bare Ir(111), surface Ir atom (bonded to 9 Ir, and to C of the adsorbate; 0.1 Å above the adsorbate-free surface's top heavy atom; one of 3 alike) beside intact adsorbed dicobalt hexacarbonyl tert-butylacetylene, coverage 0.63 per nm² / r²SCAN+rVV10 (remark: partly dissociated, with a bond stretched by over 18%; at best metastable, as a reacted form is lower) / shortest bond length Ir-Ir: 2.67 Å / longest bond length Ir-Ir: 2.84 Å / bond length Ir-C (to the adsorbate): 1.98 Å